Calculations on InGa3TeSe2S [Cm] with LDA (remark: doubtful: it includes the strain energy of another functional's geometry) yield a mixing energy relative to In4TeSe2S and Ga4TeSe2S in the Cm structure of 5.451 meV per atom.